DFT results

bare Ru(0001) slab, MoCl5 adsorbed on a full inhibitor layer of pyridine (bound by pyridine → pyridine*; 2.5 per nm²), at a gas pressure of 10 Pa, in a 1.57 nm² simulation cell / transition-state theory on optB88-vdW//r2SCAN+rVV10 (remark: not checked against measurements; with estimated vibrations) / log10 of the fractional coverage of physisorbed or chemisorbed intact molecules in equilibrium with the gas at 400 °C, not counting reactions: -2.8
a-SiO2 (4.1 OH/nm²), MoO2Cl2 adsorbed on a full inhibitor layer of dichlorodimethylsilane (bound by SiMe2Cl2 + H* → SiC2H6Cl* + HCl; 2.8 per nm²), less one molecule per cell,, at a gas pressure of 10 Pa, in a 1.45 nm² simulation cell / transition-state theory on ωB97M-V//r2SCAN+rVV10 (remark: not checked against measurements; one patch of a glass that a learned potential made; the slab has a lower form; with estimated vibrations) / log10 of the fractional coverage of physisorbed or chemisorbed intact molecules in equilibrium with the gas at 400 °C, not counting reactions: -8.1
amorphous Al2O3 with 7.2 OH per nm², dicarbonyl(methylcyclopentadienyl)(nitrosyl)molybdenum adsorbed on a full inhibitor layer of acetic acid (bound by AcOH + OH* → C2H3O2* + H2O; 5.4 per nm²), less one molecule per cell,, 1.11 nm² cell, gas at 10 Pa / transition-state theory on ωB97M-V//r2SCAN+rVV10 (remark: not checked against measurements; one patch of a glass that a learned potential made; the reference layer relaxed to a lower form; the slab has a lower form; with estimated vibrations) / log10 of the fractional coverage of physisorbed or chemisorbed intact molecules in equilibrium with the gas at 250 °C, not counting reactions: -4.6
bare W(110) slab, bis(diethylamino)silane adsorbed on a full inhibitor layer of (dimethylamino)trimethylsilane (bound by SiMe3(NMe2) → SiC5H14N* + ½ H2; 2.0 per nm²), at a gas pressure of 10 Pa, in a 1.48 nm² simulation cell / transition-state theory on optB88-vdW//r2SCAN+rVV10 (remark: not checked against measurements; it binds more strongly between the inhibitors; rates may be too high at low temperature; with estimated vibrations) / log10 of the fractional coverage of physisorbed or chemisorbed intact molecules in equilibrium with the gas at 250 °C, not counting reactions: -7.7
amorphous Si3N4 film surface with NH2 and NH site densities of 4.3 and 4.3 nm⁻², respectively, MoO2Cl2 adsorbed on a full inhibitor layer of trichloro(propyl)silane (bound by Si(nPr)Cl3 + H* → SiC3H7Cl2* + HCl; 2.6 per nm²), at a gas pressure of 10 Pa, in a 1.16 nm² simulation cell / transition-state theory on optB88-vdW//r2SCAN+rVV10 (remark: not checked against measurements; one patch of a glass that a learned potential made; the slab has a lower form; with estimated vibrations) / log10 of the fractional coverage of physisorbed or chemisorbed intact molecules in equilibrium with the gas at 400 °C, not counting reactions: -8.3
amorphous HfO2 with 6.7 OH per nm², dimethylbis(methylcyclopentadienyl)hafnium adsorbed on a full inhibitor layer of butanethiol (bound by BuSH + OH* → C4H9S* + H2O; 3.3 per nm²), 1.19 nm² cell, gas at 10 Pa / transition-state theory on ωB97M-V//r2SCAN+rVV10 (remark: not checked against measurements; one patch of a glass that a learned potential made; with estimated vibrations) / log10 of the fractional coverage of physisorbed or chemisorbed intact molecules in equilibrium with the gas at 250 °C, not counting reactions: -6.1